First-principles data

At the r²SCAN level, CdHg2S3 (space group Cmc21, orthorhombic) shows an effective mass of electrons of 0.06 m_e.
According to r²SCAN, the (10-10) facet of wurtzite boron nitride (slab thickness = 4.4 Å) has a γ_surf of -0.30 J/m2.
According to PBE+D3(BJ), NbMoS4 (space group P-6m2, hexagonal) has a length of lattice vector a of 3.225 Å and a unit-cell edge length c of 11.96 Å.
According to HSE06@PBE, the (010) facet of PbHfS3 (space group Pnma, orthorhombic) (slab thickness = 5.7 Å) has a theoretical lowest direct bandgap of 2.784 eV.
At the GGA-PBE level, the (10-10) facet of W2Mo (space group P-3m1, trigonal) (slab thickness = 7.7 Å) (remark: doubtful: it includes the strain energy of another functional's geometry) shows a γ_surf of 3.66 J/m2.
According to GGA-PBE, a two-dimensional structure of HfTiS2Se2 (space group Cm, monoclinic) (1L nanosheet) (remark: doubtful: the gap is so narrow that the bands may be crossed or inverted) has a theoretical lowest direct bandgap of 0.152 eV.
At the GGA-PBE level, Ag substituting for Cu in NiCuAl2 (space group P4/mmm) (25% Ag) shows a mean density of states in a window of roughly ±0.4 eV centred on EF of 0.245 states/eV per atom.
At the PW91 level, ordered TiSi0.5Ge1.5 (space group C2, monoclinic) (remark: doubtful: it includes the strain energy of another functional's geometry) shows a formation enthalpy of -0.41 eV atom⁻¹.
According to PBE+D3(BJ), Al2TeSe (space group P-6m2) (remark: doubtful) has an orientationally averaged electronic relative permittivity εr,∞ of 7.639.
According to PBE+D3(BJ), the (11-20) facet of ordered ZnS0.5Se0.5 (space group R3m, rhombohedral) (slab thickness = 5.8 Å) has an electron affinity of 3.61 eV.
At the r²SCAN level, a neutral As(i) center in indium arsenide (InAs) (32-atom supercell) shows a net spin magnetisation per cell of 0.926 μB and a largest local magnetic moment (spin contribution) of 0.152 μB.
At the DFT-LDA level, a sheet of Ga3Te2Se (space group C2/m) (1 layer) shows an ionisation energy of 5.26 eV.
At the GGA-PBEsol level, a sheet of TaVSn2S8 shows a mean density of states in a window of roughly ±0.4 eV centred on EF of 0.343 states/eV per atom, a spin polarisation in the vicinity of the Fermi level of 50.36 %, a largest local magnetic moment (spin contribution) of 1.139 μB and a ΔE_mix vs. isostructural 2D VSnS4 and 2D TaSnS4 of -11.83 meV per atom.
At the PBE+D3(BJ) level, ordered Sn0.5Si0.5O2 (space group Cmmm, orthorhombic) shows a theoretical lowest direct bandgap of 2.114 eV.
According to PET-OMat-S (machine-learned potential), Ag2Cd (space group P63/mmc) has an atomic volume of 20.2 Å^3/atom.
At the vdW-DF-cx level, P substituting for Te (next to 1 Cu and 3 Ga) in CuGaTe2 (space group R3m) (7.14% P) shows a mean density of states in a window of roughly ±0.4 eV centred on EF of 0.180 states/eV per atom.